First-principles data

Calculations on CdMgO7V2 (space group C2, no. 5) with DFT (PBEsol) yield an E_form of -2.30 eV/atom.
With DFT (PBEsol), we obtain for Al2C2Ca (space group P-3m1, no. 164) an E_form of -0.26 eV/atom.
Calculations on AlIn2N3Ti6 (space group C2/m, no. 12) with HSE06 hybrid DFT yield an E_form of -1.15 eV/atom.
Calculations on LuHf2NbO8 (space group I-4) with r²SCAN+rVV10 yield an E_form of -3.63 eV/atom.
Calculations on Cu2Ti (space group Cmcm, no. 63) with DFT-LDA yield an E_form of -0.12 eV/atom.
Calculations on ordered GeS0.6Te0.4 (space group C2/m, no. 12) with optB88-vdW yield an E_form of -0.27 eV/atom.
Calculations on HfPtSe8SnTi (space group P2/m, no. 10) with HSE06+D3(BJ) yield an E_form of -0.84 eV/atom.
With r2SCAN meta-GGA, we obtain for ordered Mg0.25Zn0.75Se0.75Te0.25 (space group P3m1, no. 156) an E_form of -0.90 eV/atom.
With HSE06 hybrid DFT, we obtain for AuC4CsN4Rb2 (space group Cc, no. 9) an E_form of -0.17 eV/atom.
Calculations on Pd10ZnHg (space group C2/m) with r2SCAN meta-GGA yield an E_form of -0.18 eV/atom.
With SG4, we obtain for KIrTe2 (space group P-3m1) an E_form of -0.50 eV/atom.
With AM05, we obtain for GaLiPbZn2 (space group I-4m2, no. 119) an E_form of 0.10 eV/atom.
With DFT (PBEsol), we obtain for AuK4RbSb2 (space group R-3m, no. 166) an E_form of -0.46 eV/atom.
With optPBE-vdW, we obtain for CMo2N3Nb2 (space group P3m1, no. 156) (remark: doubtful: it includes the strain energy of another functional's geometry) an E_form of -0.72 eV/atom.
With optPBE-vdW, we obtain for Mn2PtSn (space group F-43m) (remark: not the ground state) an E_form of 0.00 eV/atom.
Calculations on Ta3Ti (space group P4/nmm, no. 129) with PET-MAD-S 1.6 (machine-learned potential) yield an E_form of 0.03 eV/atom.